Within rev-vdW-DF2, inward diffusion of O at the TiN(100) surface (5.6 O/nm² adlayer (4/cell), weakest-bound atom, subsurface ≤ 2.15 Å deep → 2.15–4.3 Å deep, most stable site of each range, rest on the surface) (remark: not checked against measurements; a host atom moved far off its site; the saddle leads to a state with a displaced host atom; not the effective barrier, as the route passes a lower minimum that would trap the atom) is found to have an energy of the saddle point relative to the starting site (without zero-point energy) of 2.75 eV.
inward diffusion of F at the Si-terminated (10-11) facet of the hexagonal phase of MoSi2 (1.4 F atoms/nm², from the lowest-energy site within 2.15 Å below the surface to the lowest-energy site at a depth of 2.15–4.3 Å) was studied in rev-vdW-DF2 (remark: not checked against measurements; the saddle leads to a state with a displaced host atom; not the effective barrier, as the route passes a lower minimum that would trap the atom), where its energy of the saddle point relative to the starting site (without zero-point energy) equals 0.71 eV.
penetration of atomic oxygen into the silicon-terminated (10-12) surface of NbSi2 (1.0 O atoms/nm², from the lowest-energy site within 2.15 Å below the surface to the lowest-energy site at a depth of 2.15–4.3 Å) was studied in rev-vdW-DF2 (remark: not checked against measurements; a lower route may have been missed; not the effective barrier, as the route passes a lower minimum that would trap the atom), where its energy of the saddle point relative to the starting site (without zero-point energy) equals 1.37 eV.
Cl out-diffusion at Si-terminated PtSi(011) (axes b < a < c, 1.3 Cl atoms/nm², from its most stable site 2.37 to 4.73 Å deep to that on the surface) was studied in r2SCAN+rVV10 on rescaled rev-vdW-DF2 geometries (remark: not checked against measurements; metastable, as a structure with a displaced host atom lies lower; the saddle leads to a state with a displaced host atom; not the effective barrier, as the route passes a lower minimum that would trap the atom), where its energy of the saddle point relative to the starting site (without zero-point energy) equals 0.16 eV.
Within rev-vdW-DF2, outward diffusion of N at the Si-terminated NiSi2(111) surface (the most weakly bound atom of an adsorbed layer of 5.9 N atoms/nm² (3 per cell), with the others left on the surface, from its most stable site 2.58 to 5.16 Å deep to that up to 2.58 Å deep) (remark: not checked against measurements; the layer reconstructs the surface, and other reconstructions may be lower; a whole plane shifted sideways, so it may depend on the slab's size; not the effective barrier, as the route passes a lower minimum that would trap the atom) is found to have an energy of the saddle point relative to the starting site (without zero-point energy) of 0.50 eV.